Q: What does r²SCAN+rVV10 shifted to the HSE06 gap give for Tl3YU2Se6 (thallium yttrium uranium selenide) (space group C2/m, #12)?
A: The refractive index at long wavelengths is 2.92, the electronic permittivity is 8.53, the refractive index at 589 nm is 2.78, the birefringence at long wavelengths is 0.285, the birefringence at 589 nm is 0.649 and the onset of direct absorption at 1 per μm is 1.48 eV.

Task: estimate the r²SCAN + SOC result for BaF4OV (space group Fdd2, #43).
Answer: spin magnetisation 0.12 T